First-principles data

| Compound | Space group | Method | Remark | Maximum zone-center phonon frequency (no LO-TO splitting) [cm-1] |
|---|---|---|---|---|
| Al2Hf2C | R-3m | GGA-PBEsol | without LO-TO splitting | 626 |
| PdRb2O2 | Immm | MACE-MPA-0 (machine-learned potential) | without LO-TO splitting | 408 |